First-principles data

With DFT (r2SCAN), we obtain for Na$_4$Ga$_3$Si$_3$O$_{12}$Cl (P-43n) (600 K) a lattice thermal conductivity of 2.0 W/(m K), an isotopically pure lattice thermal conductivity of 2.0 W/(m K), a lattice thermal conductivity in 100 nm grains of 1.6 W/(m K), a lattice thermal diffusivity of 0.84 mm²/s, an isochoric heat capacity of 2.39 MJ/(m³ K) and a heat capacity weighted anharmonic linewidth percent of frequency of 5.5.
Calculations on AgFe(CO$_3$)$_2$ (R-3) (300 K) with r2SCAN+U yield a lattice thermal conductivity of 3.4 W/(m K), an isotopically pure lattice thermal conductivity of 3.4 W/(m K), a lattice thermal conductivity in 100 nm grains of 2.7 W/(m K), a lattice thermal diffusivity of 1.4 mm²/s, an isochoric heat capacity of 2.43 MJ/(m³ K) and a heat capacity weighted anharmonic linewidth percent of frequency of 2.4.
With r2SCAN+rVV10, we obtain for K$_4$ZrTe$_4$ (P4$_2$/nmc) (300 K) a lattice thermal conductivity (a) of 0.55 W/(m K), a lattice thermal conductivity (b) of 0.55 W/(m K) and a lattice thermal conductivity (c) of 0.42 W/(m K).
With DFT (r2SCAN), we obtain for rosiaite-type SrSb$_2$O$_6$ (600 K) a lattice thermal conductivity of 5.0 W/(m K), an isotopically pure lattice thermal conductivity of 5.0 W/(m K), a lattice thermal conductivity in 100 nm grains of 4.0 W/(m K), a lattice thermal diffusivity of 1.9 mm²/s, an isochoric heat capacity of 2.62 MJ/(m³ K) and a heat capacity weighted anharmonic linewidth percent of frequency of 2.2.
With r2SCAN+U, we obtain for Mg2VO3 (P-3m1) (at 300 K) a lattice thermal conductivity (a) of 34 W/(m K), a lattice thermal conductivity (b) of 34 W/(m K) and a lattice thermal conductivity (c) of 25 W/(m K).
Calculations on CaZnOS (P6$_3$mc) (300 K) with DFT (r2SCAN) yield a lattice thermal conductivity (a) of 7.6 W/(m K), a lattice thermal conductivity (b) of 7.6 W/(m K) and a lattice thermal conductivity (c) of 6.0 W/(m K).
With DFT (r2SCAN), we obtain for Ba(AsF$_6$)F (P-1) (300 K) a lattice thermal conductivity (a) of 1.2 W/(m K), a lattice thermal conductivity (b) of 0.58 W/(m K) and a lattice thermal conductivity (c) of 0.70 W/(m K).
Calculations on Ca$_3$BiP (Pnma) (300 K) with r2SCAN+rVV10 yield a lattice thermal conductivity (a) of 1.2 W/(m K), a lattice thermal conductivity (b) of 1.4 W/(m K) and a lattice thermal conductivity (c) of 1.2 W/(m K).